monoclinic HfO2, Fe_Hf defect, -1 charge state with 5 unpaired e⁻ | PBEsol | distance from Fe to O (the 4th nearest O): 2.15 Å | stretching force constant between Fe and O (the 4th nearest O): -0.4 eV/Å² | distance from Fe to O (the 5th nearest O): 2.23 Å | stretching force constant between Fe and O (the 5th nearest O): -0.9 eV/Å² | distance from Fe to O (the 6th nearest O): 2.31 Å | stretching force constant between Fe and O (the 6th nearest O): -2.1 eV/Å²
α-Al2O3 (space group R-3c), Fe on Al's site, neutral, 5 unpaired electrons | HSE06 | distance from Fe to O (the 3 nearest O): 1.91 Å | stretching force constant between Fe and O (the 3 nearest O): 9.1 eV/Å² | distance from Fe to O (the 4th to 6th nearest O): 2.07 Å | stretching force constant between Fe and O (the 4th to 6th nearest O): 2.7 eV/Å²
rutile SnO2 (space group P4_2/mnm, no. 136), Fe_Sn defect, +1 charge state with 3 unpaired e⁻ | r²SCAN | distance from Fe to O (the 4 nearest O): 1.89 Å | stretching force constant between Fe and O (the 4 nearest O): 4.3 eV/Å² | distance from Fe to O (the 5th to 6th nearest O): 1.93 Å | stretching force constant between Fe and O (the 5th to 6th nearest O): 2.3 eV/Å²
B1 MgO, Fe_i defect, +1 charge state with 3 unpaired e⁻ | HSE06 | distance from Fe to O (the nearest O among the neighbors of Fe and of its starting site): 1.78 Å | distance from Fe to O (the 2nd to 3rd nearest O among the neighbors of Fe and of its starting site): 1.95 Å | distance from Fe to Mg (the nearest Mg among the neighbors of Fe and of its starting site): 2.11 Å | distance from Fe to Mg (the 2nd to 3rd nearest Mg among the neighbors of Fe and of its starting site): 2.27 Å | distance from Fe to O (the 4th nearest O among the neighbors of Fe and of its starting site): 2.40 Å